DFT (PBEsol) predicts that O on Sb's site in AlSb [F-43m] (charge -1, O relaxed off the site) has an O self-force constant along the softest principal axis of 3.3 eV/Å², an on-site force constant of O along the intermediate principal axis of 8.1 eV/Å² and an on-site spring constant k_max of oxygen in the direction of greatest stiffness of 14.1 eV/Å².
r²SCAN-D4//ωB97X-D3(BJ) gives the gas-phase abstraction WOCl4 + H → WOCl3 + HCl (remark: the same calculation in ωB97M-V missed its lab check on activation energies; strong spin-orbit coupling is left out) an enthalpy of activation at 298 K (doublet pathway, from separated reactants) of -15.7 kJ/mol.
r2SCAN meta-GGA predicts that an O atom (bonded to 2 In and 2 Zn at 2.01 to 2.13 Å) in a-InZnO (In:Zn = 1:2) (pristine, quenched model 1) (remark: such values missed their lab check; a learned potential made the glass) has a ¹⁷O QCC (C_Q) of -3.50 MHz and an asymmetry parameter of the nuclear quadrupole interaction of 0.62.
r²SCAN+rVV10 predicts that the reaction O-H* + AsH3 → O-AsH2* + H2 on amorphous Si2N2O slab bearing NH2 (1.7 nm⁻²), OH (3.4 nm⁻²) and NH (3.4 nm⁻²) (1.18 nm² of surface per supercell) (remark: one patch of a glass that a learned potential made; the slab has a lower form) has a H-H separation at the saddle point (bond formed in the reaction) of 1.36 Å, a dTS(As–O) of the bond formed in the reaction of 2.01 Å, a dTS(O–H) of the bond cleaved in the reaction of 1.04 Å, a dTS(As–H) of the bond cleaved in the reaction of 2.04 Å and a lower bound on the saddle-point imaginary frequency of 612 1/cm.
rev-vdW-DF2//r²SCAN+rVV10 gives the reaction O-[C2H6ClSi]* + MoO2Cl2 → O-MoOCl2(O[C2H6ClSi])* at a full inhibitor layer of dichlorodimethylsilane (bound by SiMe2Cl2 + H* → SiC2H6Cl* + HCl; 2.8 per nm²), less one molecule per cell, on amorphous SiO2 surface with an OH density of 4.1 nm⁻² (1.45 nm² of surface per supercell) (remark: not checked against measurements; one patch of a glass that a learned potential made; the slab has a lower form) a reaction energy with the products still adsorbed, referenced to the separated reactants of -0.33 eV.
r²SCAN with semicore states gives an O atom (bonded to 1 In, 2 Ga and 1 Zn at 1.86 to 2.20 Å) in In-Ga-Zn oxide (amorphous, 1:3:2 metal atomic ratio) (pristine, quenched model 2) (remark: such values missed their lab check; a learned potential made the glass) a ¹⁷O QCC (C_Q) of -3.25 MHz.
ωB97M-V/SMD//B3LYP-D4 predicts that the transition state in the aqueous cleavage of the Si-Si bond of Si(SiH3)2(OH)-SiH3 (a cluster model of silicon) by water (2 further explicit waters, in pure water, direct path with no adduct; at this point: Si-O forms, Si-Si breaks and 4 H transfers) has a Si-Si Wiberg bond order (bond to the leaving group) of 0.05, an intrinsic atomic orbital (IAO) charge on the Si center of 1.04 e, a leaving Si atom charge (IAO) of -0.28 e and a Wiberg bond index of the forming Si–O bond of 0.72.
r2SCAN meta-GGA gives Lu4B3C4 [No. 2] (relaxed using the r2SCAN functional, a the shortest axis and c the longest) a mean Fermi velocity vF of 6.32 ×10⁵ m/s.
rev-vdW-DF2 gives C2H6 on Si-terminated TiSi(210) (b < c < a setting) (remark: this method missed its lab check on binding energies) an adsorption Gibbs free energy ΔG_ads(T, p) at T = 200 °C and p = 10 Pa, harmonic approximation of 0.68 eV, an adsorption Gibbs free energy ΔG_ads(T, p) at T = 300 °C and p = 10 Pa, harmonic approximation of 0.89 eV and an adsorption Gibbs free energy ΔG_ads(T, p) at T = 400 °C and p = 10 Pa, harmonic approximation of 1.09 eV.
DD-RSH-CAM predicts that interstitial F in 2H-MoSe2 has a nearest-neighbour distance dNN of F (neighbour: Se), charge +1 of 1.71 Å.
r2SCAN meta-GGA gives Mo [No. 229] (under [111] uniaxial compressive stress) a Mo–Mo bond length (most elongated bond, 10% compressive strain) of 2.786 Å.
r²SCAN-D4//ωB97X-D3(BJ) predicts that the gas-phase dissociative ionization e⁻ + SnMe3(vinyl) → SnMe2(vinyl)⁺ + CH3 + 2 e⁻ (remark: not checked against measurements) has a 0 K thermochemical threshold energy of 9.01 eV.
rev-vdW-DF2 on r²SCAN+rVV10 geometries predicts that the reaction Hf-O + H2 → Hf-H + H-O of one molecule with one Hf-O bond in amorphous HfSiO4 (at one 2.24 Å bond picked as typical, with the attacked Hf bonded to 6 O, and the leaving O to 1 Si and 2 Hf at angles of 104° and 127° to the bond) (remark: the same calculation in r2SCAN+rVV10 missed its lab check on reaction energies; a learned potential made the glass; other bonds change too; the search is unsure in glasses with a metal; the attacked bond doesn't fully break) has an energy of reaction from the separated gas molecule and glass, negative when energetically favored of 1.47 eV.
scalar-relativistic PBE0 predicts that a two-atom system of uncharged F and Zr in free space (lowest-energy state found, zero impact parameter, as a function of c.m. collision energy) (remark: not checked against measurements) has a closest-approach distance at 1 eV of 1.378 Å, a closest-approach distance at 3 eV of 1.338 Å, a closest-approach distance at 10 eV of 1.236 Å, a closest-approach distance at 30 eV of 1.073 Å, a closest-approach distance at 100 eV of 0.854 Å and a closest-approach distance at 300 eV of 0.660 Å.
PW6B95-D3(BJ)//ωB97X-D3(BJ) gives the gas-phase silylation RuCp2 + SiH4 → Ru(SiH3)Cp + CpH (remark: not checked against measurements) a singlet TS enthalpy at 298 K with respect to the isolated reactants (step 2 of 2) of 161.1 kJ/mol.
LAK on r²SCAN geometries gives a Zn atom (bonded to 4 O; to 5 O without the defect; 2.50 Å from the defect) at an O vacancy holding two H (charge 0; as two H on metals; the missing O was bonded to 2 In, 1 Ga and 1 Zn; nearest metals In at 2.0 Å, Ga at 2.3 Å, In at 2.5 Å, Zn at 2.5 Å and Zn at 3.4 Å) in amorphous InGaZnO4 with a low mass density of 4.75 g cm⁻³ (remark: such values missed their lab check; a learned potential made the glass) a C_Q(⁶⁷Zn) of -44.5 MHz.
r²SCAN+rVV10 predicts that one CH4 molecule in hydrogenated amorphous silicon, with 10% H (modelled as H12Si108) (at one cell's lowest site, centred 2.25 Å from the nearest atom of the undisturbed glass, closest contact H to H 2.07 Å) (remark: not checked against measurements; a learned potential made the glass) has a binding energy of the dissolved species in the host (free gas as zero, negative if bound) of 0.05 eV and a zero-point energy correction to the solution energy of 0.07 eV.
r2SCAN meta-GGA gives an extra Hf atom in amorphous Ta2N (relaxed from the largest voids, mean over sites) (remark: not checked against measurements; a learned potential made the glass; the glass settled further at some sites) an E_sol vs. bulk Hf of -0.61 eV.
HSE06 hybrid DFT predicts that a Ni-for-Hf substitution in monoclinic HfO2 (total spin moment of 2 μB in the 0 charge state and 1 μB in the -1 charge state) (remark: the spin is unsure; such energies were too low in their lab check) has an Eem for electron capture at q = 0 (vertical, if radiative) of 3.40 eV.
HSE06-D3(BJ)//r²SCAN+rVV10 gives the reaction N-H* + MoO2Cl2 → N-MoO2Cl* + HCl at a full inhibitor layer of pivalic acid (bound by tBuCOOH + NH2* → C5H9O2* + NH3; 3.4 per nm²) on amorphous Si3N4 with 4.3 NH2 and 4.3 NH per nm² (1.16 nm² cell) (remark: not checked against measurements; from a constrained structure, not a true saddle; its edge-sharing tetrahedra may be unusually reactive; one patch of a glass that a learned potential made; the slab has a lower form) a transition-state level, with the zero of energy at the separated reactants of 2.98 eV and a ΔE‡ (from the adsorbed state) of 3.38 eV.
r²SCAN-D4//ωB97X-D3(BJ) gives dissociative electron attachment to gas-phase GaF(OH) yielding F⁻ and Ga(OH) (remark: not checked against measurements) a 0 K thermochemical threshold energy of 0.11 eV.
LDA on r²SCAN+rVV10 geometries gives a free-standing (100) slab of polar orthorhombic (Pca21) Hf0.5Zr0.5O2 with 8 cation layers (P ∥ c, alternating Hf/Zr planes, 2 H2O(ads)/26 Å² on each face) (remark: not checked against measurements) an E − E_ref (ref.: bulk monoclinic P21/c with isolated H2O at 0 K) of -51.7 meV per cation and a bulk energy of the parent phase with respect to monoclinic P21/c bulk of 43.3 meV per cation.
r²SCAN ΔSCF on r²SCAN+rVV10 geometries predicts that a C atom (in C10H9Ru; bonded to H and 2 C, and to 2 Ru of the surface) of reacted RuCp2 (split into C10H9Ru (on Al and Ru) and H (on Ru)) on clean RuAl(110) (adsorbed at a surface density of 1.00 × 10¹⁴ per cm²) (remark: its lab check passed, but had no case like this; other products may be lower) has a C 1s core-level binding energy (CLBE, Fermi-level reference, aligned to one measured peak) of 284.66 eV.
r²SCAN+rVV10 gives (001)-oriented polar orthorhombic Hf0.5Zr0.5O2 (space group Pca2_1) between short-circuited titanium-terminated TiN(111) electrodes (8 cation planes thick, ordered alloy, rock-salt TiN strained to fit the film, abrupt single-domain model, polarization counted from cubic fluorite, with 1/6 O added for each outermost cation at its top interface, polarized toward the top interface, at the interface that the polarization points away from) (remark: not checked against measurements) an areal density of Hf(film)–Ti(electrode) contacts of 13.9 per nm², a closest Hf(film)···Ti(electrode) contact of 2.94 Å and an avg. contact length, film Hf to electrode Ti of 3.46 Å.